F-43m CdSe(100) on F-43m InAs(100), fit 3
functional: r2SCAN+rVV10 with HSE06 band edges
remark: this method missed its lab check
conduction offset (film less substrate): 0.56 eV

F-43m AlAs(100) on F-43m ZnSe(100), fit 2
functional: r2SCAN+rVV10 with HSE06 band edges
remark: this method missed its lab check
conduction offset (film less substrate): -0.24 eV

F-43m InP(110) on I-42d CuInSe2(110)
functional: r2SCAN+rVV10
remark: this method missed its lab check
conduction offset (film less substrate): 0.53 eV

CuAlS<sub>2</sub>(110)/CuGaS<sub>2</sub>(110) interface
functional: r2SCAN+rVV10
remark: this method missed its lab check
conduction offset (film less substrate): 0.76 eV

F-43m GaP(110) on Fd-3m Ge(110)
functional: r2SCAN+rVV10
remark: this method missed its lab check
conduction offset (film less substrate): 0.38 eV
measured: the interface of Ge with GaP: conduction band offset = 0.77 eV (in size, (110) face, amorphous Ge on GaP(110), photoemission)

AlAs(110)/GaP(110) interface
functional: r2SCAN+rVV10 with dielectric-dependent hybrid r2SCAN band edges
remark: this method missed its lab check
conduction offset (film less substrate): -0.10 eV

cubic CdSe(100)/ZnTe(100) interface, lattice match 2
functional: r2SCAN+rVV10 with HSE06 band edges
remark: this method missed its lab check
conduction offset (film less substrate): -1.47 eV
measured: the interface of ZnTe with CdSe (zincblende): conduction band offset = 1.22 eV (in size, film, type II alignment, x-ray photoelectron spectroscopy)

CuInS<sub>2</sub>(110)/CuGaSe<sub>2</sub>(110) interface
functional: r2SCAN+rVV10
remark: this method missed its lab check
conduction offset (film less substrate): -0.39 eV

CuInSe<sub>2</sub>(110)/CuGaTe<sub>2</sub>(110) interface
functional: r2SCAN+rVV10
remark: this method missed its lab check
conduction offset (film less substrate): -0.91 eV

InP(100)/InAs(100) interface, lattice match 4
functional: r2SCAN+rVV10 with dielectric-dependent hybrid r2SCAN band edges
remark: this method missed its lab check
conduction offset (film less substrate): 0.84 eV
measured: the interface of InP with InAs: conduction band offset = 0.5 eV (InP's edge is the higher)

Fd-3m Si(110) on F-43m AlP(110)
functional: r2SCAN+rVV10 with dielectric-dependent hybrid r2SCAN band edges
remark: this method missed its lab check
conduction offset (film less substrate): -0.17 eV

InAs(100)/GaSb(100) interface, lattice match 2
functional: r2SCAN+rVV10
remark: this method missed its lab check
conduction offset (film less substrate): -0.86 eV
measured: the interface of InAs with GaSb: conduction band offset = 0.88 eV (GaSb's edge is the higher, 300 K)

GaAs(110)/Si(110) interface
functional: r2SCAN+rVV10 with dielectric-dependent hybrid r2SCAN band edges
remark: this method missed its lab check
conduction offset (film less substrate): 0.28 eV
measured: the interface of Si with GaAs: conduction band offset = 0.19 eV (GaAs's edge is the higher, (110) face, amorphous Si on GaAs(110), photoemission)

CuInS<sub>2</sub>(110)/GaP(110) interface
functional: r2SCAN+rVV10 with dielectric-dependent hybrid r2SCAN band edges
remark: this method missed its lab check
conduction offset (film less substrate): -1.06 eV

Si(100)/Ge(100) interface, lattice match 2
functional: r2SCAN+rVV10 with HSE06 band edges
remark: this method missed its lab check
conduction offset (film less substrate): -0.46 eV
measured: the interface of Si with Ge: conduction band offset = 0.12 eV (Si's edge is the higher, 298 K, n-n heterojunction, Ge grown on cleaved Si, capacitance-voltage)

CuAlSe<sub>2</sub>(110)/AlAs(110) interface
functional: r2SCAN+rVV10 with dielectric-dependent hybrid r2SCAN band edges
remark: this method missed its lab check
conduction offset (film less substrate): 0.20 eV

Fd-3m Ge(110) on I-42d CuInSe2(110)
functional: r2SCAN+rVV10
remark: this method missed its lab check
conduction offset (film less substrate): 0.76 eV
measured: the interface of Ge with CuInSe2: conduction band offset = 0.25 eV (in size, amorphous Ge on fractured CuInSe2, staggered gaps, photoemission)

GaP(110)/CuGaS<sub>2</sub>(110) interface
functional: r2SCAN+rVV10 with HSE06 band edges
remark: this method missed its lab check
conduction offset (film less substrate): 0.30 eV

I-42d CuGaS2(110) on F-43m BeSe(110)
functional: r2SCAN+rVV10 with dielectric-dependent hybrid r2SCAN band edges
remark: this method missed its lab check
conduction offset (film less substrate): -0.91 eV

InAs(100)/cubic CdS(100) interface, lattice match 2
functional: r2SCAN+rVV10
remark: this method missed its lab check
conduction offset (film less substrate): -0.54 eV

AlP(100)/GaP(100) interface, lattice match 2
functional: r2SCAN+rVV10 with HSE06 band edges
remark: this method missed its lab check
conduction offset (film less substrate): -0.62 eV

Fd-3m Si(110) on I-42d CuInS2(110)
functional: hybrid DFT (HSE06)
remark: this method missed its lab check
conduction offset (film less substrate): 0.39 eV

InP(110)/ZnSe(110) interface
functional: hybrid DFT (HSE06)
remark: this method missed its lab check
conduction offset (film less substrate): -0.33 eV

InP(110)/CuAlTe<sub>2</sub>(110) interface
functional: r2SCAN+rVV10
remark: this method missed its lab check
conduction offset (film less substrate): -1.20 eV

CuGaTe<sub>2</sub>(110)/CuInTe<sub>2</sub>(110) interface
functional: r2SCAN+rVV10 with dielectric-dependent hybrid r2SCAN band edges
remark: this method missed its lab check
conduction offset (film less substrate): 0.40 eV

R-3m TlBiTe2(10-14) on Immm Sr2PdO3(001)
functional: r2SCAN+rVV10 with HSE06 band edges
conduction offset (film less substrate): -1.16 eV

InP(100)/GaAs(100) interface, lattice match 2
functional: r2SCAN+rVV10
remark: this method missed its lab check
conduction offset (film less substrate): -0.23 eV
measured: the interface of InP with GaAs: conduction band offset = 0.43 eV (in size)

CuGaSe<sub>2</sub>(110)/GaAs(110) interface
functional: r2SCAN+rVV10
remark: this method missed its lab check
conduction offset (film less substrate): -0.26 eV

cubic CdSe(110)/CuAlTe<sub>2</sub>(110) interface
functional: hybrid DFT (HSE06)
remark: this method missed its lab check
conduction offset (film less substrate): -1.76 eV

ZnSe(110)/AlP(110) interface
functional: hybrid DFT (HSE06)
remark: this method missed its lab check
conduction offset (film less substrate): 0.05 eV

CuGaSe<sub>2</sub>(110)/GaP(110) interface
functional: r2SCAN+rVV10 with HSE06 band edges
remark: this method missed its lab check
conduction offset (film less substrate): -0.69 eV

ZnSe(110)/CuAlSe<sub>2</sub>(110) interface
functional: hybrid DFT (HSE06)
remark: this method missed its lab check
conduction offset (film less substrate): -0.53 eV